DFT results

Crystal, Space group, System, measured, Theory, Remark, Work function [eV]
Co4 Fe1, "C2/m, #12", "(001) slab, 5.3 Å thick", -, DFT (PBE), -, 3.52
Au1 Hf2, "I4/mmm, #139", "(001) slab, 11.5 Å thick", -, r2SCAN meta-GGA, -, 4.15
Ag1 Ti3, "P6₃/mmc, #194", "(0001) slab, 9.6 Å thick", -, DFT (PBEsol), -, 4.34
C1 Cr2 N1 Nb2, "P2₁/m, #11", "(010) slab, 9.1 Å thick", -, DFT (PBEsol), "doubtful: a missing or small moment may come from starting with too little spin, or none", 4.03
hexagonal close-packed Rh, -, "(0001) slab, 10.8 Å thick", Rh (Fm-3m): work function 4.98 eV (thermionic emission), DFT-LDA, -, 5.62
Pd1 Te2, "Pa3̄, #205", "(001) slab, 16.7 Å thick", -, DFT (PBE), -, 4.67
CrSi2-type NbGe₂, -, "(0001) slab, 6.8 Å thick", -, r2SCAN meta-GGA, -, 4.31
Ba1 Mg2, "P6₃/mmc, #194", "(101̄0) slab, 16.8 Å thick", -, DFT-LDA, -, 2.62
Mo1 N1, "P6₃/mmc, #194", "(112̄0) slab, 7.0 Å thick", Mo1 N1 (phase not stated): work function 5.33 eV (capacitor top electrode material), DFT-LDA, -, 4.53
IrO2, Pa-3, "(110) surface, 3.4 Å film", -, DFT (PBEsol), -, 5.06
VSn2, Fddd, "(010) surface, 4.7 Å film", -, DFT (PBE), -, 4.07
NiAs-type VP, P63/mmc, "(10-10) surface, 5.3 Å film", -, r2SCAN meta-GGA, -, 4.96